## rhombohedral BaCaF4 (R-3m, rhombohedral), (11-20) plane strained biaxially by +0.75%
DFT-PBEsol results
energy relative to the unstrained cell: 0.481 meV/atom
mean in-plane stress, positive in tension: 0.625 GPa